An N atom (bonded to H and 2 C) of intact adsorbed pyrrole on SiO2 (amorphous, dried, strained and exposed Si, free OH: 1.4/nm²) (0.69 nm⁻² coverage) was studied in HSE06 ΔSCF on r2SCAN+rVV10 geometries (remark: not checked against measurements; one small patch, and a learned potential made the glass; the surface is metastable, as it has a lower form), where its core-level N 1s binding-energy shift (relative to N bonded to H and 2 C in gaseous pyrrole) equals 1.10 eV. Within r2SCAN ΔSCF, Ge on the Si site in beta-Si3N4 (charge 0, atom: N with 2 Si at 1.72 Å and 1 Ge at 1.82 Å, 1.8 Å from the defect) (remark: such values missed their lab check) is found to have a N 1s binding energy shift with respect to the corresponding site in the pristine bulk of -0.03 eV, a N 1s core-level binding energy shift relative to the average over N sites in the perfect crystal of 0.07 eV, an initial-state N 1s binding-energy shift with respect to the corresponding site in the pristine crystal of 0.14 eV and a screening contribution to the N 1s binding-energy shift with respect to the corresponding site in the pristine crystal of -0.17 eV.